Calculated properties

DFT-r2SCAN gives Zr8TeSe2S [P2/m] (2 + 2 superlattice) (remark: doubtful: the cells may differ in a second way, such as a distortion that only some of them made, so their differences needn't come from the stated change) an average distance between S and its 6 nearest neighbours of 2.695 Å and an average distance between Te and its 6 nearest neighbours of 2.896 Å.
DFT-PBEsol predicts that Ce₃CaSe₂S₂ [Cmmm] (1/1 superlattice) has an average distance between S and its 6 nearest neighbours of 2.875 Å.